DFT results

We ran an optimally tuned hybrid (PBE-based, with a spin-orbit correction) on BiHK$_{2}$ (space group Cmcm) and found that its calculated E$_{g}$^dir − E$_{g}$ (optimally tuned hybrid) is 0.00 eV. When tetragonal bismuth oxyiodide (space group P4/nmm) is calculated with an optimally tuned hybrid (PBE-based, with a spin-orbit correction), the calculated E$_{g}$^dir − E$_{g}$ (optimally tuned hybrid) is 0.09 eV. We ran an optimally tuned hybrid (PBE-based, with a spin-orbit correction) on cesium molybdenyl iodate (space group Pna2$_{1}$) and found that its calculated E$_{g}$^dir − E$_{g}$ (optimally tuned hybrid) is 0.00 eV. We ran an optimally tuned hybrid (PBE-based, with a spin-orbit correction) on Ag$_{3}$Br$_{4}$Li (space group Pm-3m) and found that its calculated E$_{g}$^dir − E$_{g}$ (optimally tuned hybrid) is 1.71 eV. We ran an optimally tuned hybrid (PBE-based, with a spin-orbit correction) on BCsHgO$_{3}$ (space group P2$_{1}$3) and found that its calculated E$_{g}$^dir − E$_{g}$ (optimally tuned hybrid) is 0.16 eV. When MgO$_{6}$Si$_{2}$Zn (space group C2/c) is calculated with an optimally tuned hybrid (PBE-based, with a spin-orbit correction), the calculated E$_{g}$^dir − E$_{g}$ (optimally tuned hybrid) is 0.28 eV. When AgKTe (space group P4/nmm) is calculated with an optimally tuned hybrid (PBE-based, with a spin-orbit correction), the calculated E$_{g}$^dir − E$_{g}$ (optimally tuned hybrid) is 0.00 eV. When thortveitite-type indium germanate (space group C2/m) is calculated with an optimally tuned hybrid (PBE-based, with a spin-orbit correction), the calculated E$_{g}$^dir − E$_{g}$ (optimally tuned hybrid) is 0.01 eV. When AgI$_{3}$ (space group C2) is calculated with an optimally tuned hybrid (PBE-based, with a spin-orbit correction), the calculated E$_{g}$^dir − E$_{g}$ (optimally tuned hybrid) is 0.16 eV. We ran an optimally tuned hybrid (PBE-based, with a spin-orbit correction) on BrCl$_{6}$CsZr (space group P-1) and found that its calculated E$_{g}$^dir − E$_{g}$ (optimally tuned hybrid) is 0.05 eV. When β-PbO (space group Pbcm) is calculated with an optimally tuned hybrid (PBE-based, with a spin-orbit correction), the calculated E$_{g}$^dir − E$_{g}$ (optimally tuned hybrid) is 0.29 eV. We ran an optimally tuned hybrid (PBE-based, with a spin-orbit correction) on CaMg$_{2}$Sb$_{2}$ (space group P-3m1) and found that its calculated E$_{g}$^dir − E$_{g}$ (optimally tuned hybrid) is 0.75 eV. When BaLi$_{2}$Se$_{4}$Sn (space group I-42m) is calculated with an optimally tuned hybrid (PBE-based, with a spin-orbit correction), the calculated E$_{g}$^dir − E$_{g}$ (optimally tuned hybrid) is 0.00 eV. We ran an optimally tuned hybrid (PBE-based, with a spin-orbit correction) on F$_{6}$HgTa (space group C2/m) and found that its calculated E$_{g}$^dir − E$_{g}$ (optimally tuned hybrid) is 0.02 eV. We ran an optimally tuned hybrid (PBE-based, with a spin-orbit correction) on F$_{4}$O$_{4}$Sr$_{3}$W (space group P-43m) and found that its calculated E$_{g}$^dir − E$_{g}$ (optimally tuned hybrid) is 0.00 eV. We ran an optimally tuned hybrid (PBE-based, with a spin-orbit correction) on indium monosulfide (space group Pbca) and found that its calculated E$_{g}$^dir − E$_{g}$ (optimally tuned hybrid) is 0.18 eV.